Simulation summary

r2SCAN meta-GGA gives YReB4 (Pbam, #55) an interband ε2 at 3 eV of 13 and an interband ε2 at 5 eV of 12.
r2SCAN meta-GGA predicts that Y2Cu3InGa4 (P-4m2, #115) has an interband ε2 at 3 eV of 13 and an interband ε2 at 5 eV of 7.5.
r2SCAN meta-GGA predicts that La9Al3O2 (P-3m1, #164) has an interband ε2 at 0.5 eV of 45, an interband ε2 at 0.75 eV of 36, an interband ε2 at 1 eV of 26, an interband ε2 at 1.25 eV of 24, an interband ε2 at 1.5 eV of 29 and an interband ε2 at 2 eV of 19.
r2SCAN meta-GGA predicts that MgHfPt2 (P4/mmm) has an interband ε2 at 0.5 eV of 63, an interband ε2 at 0.75 eV of 27, an interband ε2 at 1 eV of 15, an interband ε2 at 1.25 eV of 12, an interband ε2 at 1.5 eV of 11 and an interband ε2 at 2 eV of 9.4.